r2SCAN meta-GGA gives Ni₂Pd₂W in C2/m a mean distance from the Pd site to its 12 nearest neighbours of 2.671 Å. vdW-DF-cx gives Hf2Ir5Mn in Amm2 (remark: doubtful: it includes the strain energy of another functional's geometry) an energy of formation of -0.66 eV per atom. Stillinger-Weber (force field) predicts that Cd₄S₄TeZn in Imm2 has a lowest optical phonon at the zone centre (negative if imaginary) of 48.19 cm⁻¹. rVV10 predicts that ClHSTi in R3m (-1.6% biaxial strain in the (0001) plane) has a volume of 14.7 Å³ per atom. r²SCAN+SOC predicts that Br₃PbRb in R-3c has a hole mass (harmonic mean over directions) of 0.242 m_e. WC gives Ca₂CoO₂S₂Zn in P3m1 a volume of 16.5 Å³ per atom. HSE06 hybrid DFT gives Be₃MgSe₄ in P-43m (+3% biaxial strain in the (001) plane, other dimensions held) a calculated band gap of 3.58 eV. HSE06 hybrid DFT predicts that MgPbSe₅Sn₃ in Cm has a lattice constant a of 13.98 Å, a lattice constant b of 4.204 Å, a lattice constant c of 10.42 Å, a density of 6.129 g/cm³, a mean distance to the nearest neighbour of 2.835 Å and a β of the conventional cell of 119.6 °. rev-vdW-DF2 predicts that orthorhombic GeS in Pnma (remark: doubtful) has an extinction coefficient at 589 nm of 1.084. MACE-MPA-0 (machine-learned potential) gives AsBaSb in P2₁/m (-1% uniaxial strain along [001]) a volume of 33.1 Å³ per atom. Stillinger-Weber (force field) gives Cd₃Hg₂Se₂Te₃ in Cm a bulk modulus of 46 GPa. LDA (VWN) gives Cu3Au-type Pt₃V (+1% biaxial strain in the (001) plane) (remark: doubtful) a mean Fermi velocity of 2.456 10⁵ m/s.